{"formula": "monoclinic BaSnTe3", "sg": "C2/m, monoclinic", "xc": "r2SCAN+rVV10", "first-neighbor distance r(Sn–Te) [Å]": 2.73, "first-neighbor distance r(Ba–Te) [Å]": 3.54}
{"formula": "tetragonal Mg3In4", "sg": "I4/mmm, tetragonal", "xc": "r2SCAN", "first-neighbor distance r(Mg–In) [Å]": 3.00}
{"formula": "cubic U3Sb4", "sg": "I-43d, cubic", "xc": "r2SCAN+rVV10", "first-neighbor distance r(U–Sb) [Å]": 3.14}
{"formula": "monoclinic KTi2Br6", "sg": "C2/m, monoclinic", "xc": "r2SCAN+U+rVV10", "first-neighbor distance r(Ti–Br) [Å]": 2.61, "first-neighbor distance r(K–Br) [Å]": 3.20}
{"formula": "Mg3HgBr8", "sg": "R-3m", "xc": "r2SCAN+rVV10", "first-neighbor distance r(Mg–Br) [Å]": 2.68, "first-neighbor distance r(Hg–Br) [Å]": 2.80}
{"formula": "monoclinic Sr2ScSbO6", "sg": "C2/m, monoclinic", "xc": "r2SCAN", "first-neighbor distance r(Sb–O) [Å]": 1.98, "first-neighbor distance r(Sc–O) [Å]": 2.09, "first-neighbor distance r(Sr–O) [Å]": 2.54}
{"formula": "orthorhombic RbLaZnS3", "sg": "Cmcm, orthorhombic", "xc": "r2SCAN+rVV10", "first-neighbor distance r(Zn–S) [Å]": 2.30, "first-neighbor distance r(La–S) [Å]": 2.87, "first-neighbor distance r(Rb–S) [Å]": 3.37}
{"formula": "orthorhombic ZrNiAs", "sg": "Pnma, orthorhombic", "xc": "r2SCAN", "first-neighbor distance r(Ni–As) [Å]": 2.36, "first-neighbor distance r(Zr–As) [Å]": 2.77}
{"formula": "Gd4Si2O7S3", "sg": "I41/amd", "xc": "r2SCAN", "first-neighbor distance r(Si–O) [Å]": 1.62, "first-neighbor distance r(Gd–O) [Å]": 2.32, "first-neighbor distance r(Gd–S) [Å]": 2.79}
{"formula": "MgZr2Pt9", "sg": "P4/mmm", "xc": "r2SCAN", "first-neighbor distance r(Zr–Pt) [Å]": 2.79, "first-neighbor distance r(Mg–Pt) [Å]": 2.80, "Pt–Pt nearest-neighbor distance [Å]": 2.80}
{"formula": "tetragonal Hf2IrAu3", "sg": "P4mm, tetragonal", "xc": "r2SCAN", "first-neighbor distance r(Hf–Ir) [Å]": 2.79, "first-neighbor distance r(Hf–Au) [Å]": 2.80, "Au–Au nearest-neighbor distance [Å]": 2.84, "first-neighbor distance r(Ir–Au) [Å]": 2.84}
{"formula": "MnIrO4", "sg": "Pnc2", "xc": "r2SCAN+U", "first-neighbor distance r(Mn–O) [Å]": 1.92, "first-neighbor distance r(Ir–O) [Å]": 1.97}